With DFT-r2SCAN, we obtain for Ba3Rh6PtB2 (R-3m) a ρλ product along the least favorable axis of 21.4 ×10⁻¹⁶ Ω m². Calculations on La2Ir3PtAs4 (P-4m2) with DFT-r2SCAN yield a ρλ product along the least favorable axis of 29.9 ×10⁻¹⁶ Ω m². Calculations on Y2Pd4AlGe3 (P-4m2) with DFT-r2SCAN yield a ρλ product along the least favorable axis of 19.2 ×10⁻¹⁶ Ω m². Calculations on SrAg2Ga3 (Cmcm) with DFT-r2SCAN yield a ρλ product along the least favorable axis of 55.5 ×10⁻¹⁶ Ω m². Calculations on TiV2Al3 (Cmmm) with DFT-r2SCAN yield a ρλ product along the least favorable axis of 33.3 ×10⁻¹⁶ Ω m². Calculations on La3Cu2Ga4 (C2/m) with DFT-r2SCAN yield a ρλ product along the least favorable axis of 44.5 ×10⁻¹⁶ Ω m². With DFT-r2SCAN, we obtain for La3In4Ga2 (C2/m) a ρλ product along the least favorable axis of 26.7 ×10⁻¹⁶ Ω m². Calculations on NbSi (Pnma) with DFT-r2SCAN yield a ρλ product along the least favorable axis of 15.4 ×10⁻¹⁶ Ω m².